Computed values

When the homogeneous gas-phase protolytic reaction between SiCl3OH and H2O producing SiCl2(OH)2 and HCl is calculated with transition-state theory with Eckart tunneling on CCSD(T)//ωB97X-D3(BJ) (remark: the same calculation in ωB97M-V missed its lab check on rates; part of the path wasn't followed, so the barrier may be higher), the log₁₀ of the second-order rate constant (cm³ molecule⁻¹ s⁻¹) in the infinite-pressure limit at 100 °C is -25.1, the log₁₀ of the second-order rate constant (cm³ molecule⁻¹ s⁻¹) in the infinite-pressure limit at 200 °C is -22.8, the log₁₀ of the second-order rate constant (cm³ molecule⁻¹ s⁻¹) in the infinite-pressure limit at 300 °C is -21.3 and the log₁₀ of the second-order rate constant (cm³ molecule⁻¹ s⁻¹) in the infinite-pressure limit at 400 °C is -20.2. When C replacing B complexed with a B-site vacancy in h-BN (at the measured lattice, charge 0, spin 1, about Cs symmetry, nucleus: N with 3 B at 1.44 to 1.46 Å, 2.39 Å from the atom with the most spin) is calculated with r²SCAN on HSE06 geometries (remark: not fully relaxed), the net unpaired spin inside the atomic Voronoi polyhedron is 0.042 electrons. We ran PBEsol on NiAl in Pm-3m (in shear on (112) along [11-1], other stresses relaxed) and found that its τ_true(γ = 1.4%) is 0.74 GPa, its τ_true(γ = 3.5%) is 1.98 GPa, its τ_true(γ = 7%) is 4.32 GPa and its τ_true(γ = 10.5%) is 6.96 GPa. When the saddle-point configuration for an inward O hop at the Si-terminated ZrSi2(021) surface (axes c < a < b, 1.6 O atoms/nm², between its most stable site up to 2.58 Å deep and that 2.58 to 5.16 Å deep) is calculated with rev-vdW-DF2, the maximum host-atom displacement Δr_max is 0.72 Å and the elastic strain energy stored in the host lattice is 1.25 eV. When H2O2 on a-Al2O3 with 7.2 F per nm² (associative (non-dissociative) adsorption at 0.90 nm⁻²) is calculated with ωB97M-V//r²SCAN+rVV10 (remark: not checked against measurements; one small patch, and a learned potential made the glass; the surface is metastable, as it has a lower form; a bond of the surface opens), the binding energy to the surface (negative if bound) is -1.31 eV. We ran HSE06 on a substitutional Bi impurity complexed with F at an interstitial site in Si (most stable geometry for each charge state) (remark: the pair may not be bound; a charge isn't stable at this strain) and found that its (+2/0) transition level above the valence band maximum under -2% biaxial (001) in-plane strain, for the lowest-energy orientation is -0.003 eV. When Ag replacing Si in 3C-SiC in F-43m, No. 216 (3C polytype, charge 0, spin 3/2, about Td symmetry, nucleus: Si with 4 C at 1.88 to 1.89 Å, 6.18 Å from the atom with the most spin, mean of 12 alike) is calculated with HSE06 (remark: the isotropic part lacks core polarization), the smallest-magnitude principal value of the ²⁹Si hyperfine tensor is -0.28 MHz, the ²⁹Si A-tensor principal component of second-largest magnitude is -0.34 MHz and the ²⁹Si HF tensor principal value Aii (largest in magnitude) is -1.32 MHz. We ran r²SCAN ΔSCF on r²SCAN+rVV10 geometries on a surface O atom (bonded to H, and to C of the adsorbate; 2.2 Å above the adsorbate-free surface's top heavy atom) beside reacted COS (turned into CHO2S (with OH from the slab, on Hf)) on hydroxylated monoclinic HfO2(-111) surface (2.3 terminal OH/nm², 2.3 bridging OH/nm²) (surface coverage 0.76 nm⁻²) (remark: its lab check passed, but had no case like this; other products may be lower) and found that its BE(O 1s) relative to E_vac of the surface prior to adsorption (single-line experimental calibration) is 539.34 eV, its ΔEB(O 1s) relative to the substrate line is 4.13 eV, its O 1s initial-state shift vs. the substrate line is 2.49 eV and its screening component of the substrate-referenced oxygen 1s binding-energy shift is 1.64 eV. When 3C-SiC (F-43m) with Mg on 6.25% of the C sites (3.0×10²¹ cm⁻³) (periodic array of neutral dopants, at the undoped r2SCAN lattice, site symmetry 3m, no spin-orbit coupling) is calculated with TASK on r²SCAN geometries (remark: not checked against measurements; another form is close in energy, and other methods may prefer it), the doping-induced shift of the lowest VBM-derived level is -0.375 eV, the spectral weight in the lowest-energy level arising from valence band edge splitting is 38 %, the doping shift ΔEv of the second-lowest-energy component of the split VB edge is -0.289 eV, the spectral weight of the second-lowest sublevel of the split valence band edge is 24 %, the change on doping of the energy of the third-lowest level split off the valence band edge is 1.530 eV and the spectral weight of the third-lowest level of the split top of the valence band is 12 %. We ran HSE06+D3(BJ)//r²SCAN+rVV10 on Ni/1T-HfSe2 monolayer (single adatom) (remark: the same calculation in r2SCAN+rVV10 missed its lab check on metal adatoms) and found that its energy of adsorption from the free atom (negative for stable adsorption) is -3.198 eV. When an O atom (bonded to 2 Ga and 2 Zn at 1.90 to 2.06 Å) in amorphous gallium zinc oxide with an atomic Ga:Zn ratio of 1:1 (defect-free, melt-quenched sample 5) is calculated with LAK on r²SCAN geometries (remark: such values missed their lab check; a learned potential made the glass), the ¹⁷O quadrupole coupling constant (C_Q) is -2.29 MHz. When Nb in place of one Ti atom 2.2 Å below the Ti(0001) surface is calculated with RPBE on rescaled rev-vdW-DF2 geometries (remark: the same calculation in rev-vdW-DF2 missed its lab check on pure metals; magnetic, but relaxed without spin), the E_sub (Nb replacing Ti, solid Nb and Ti as references) is 0.31 eV.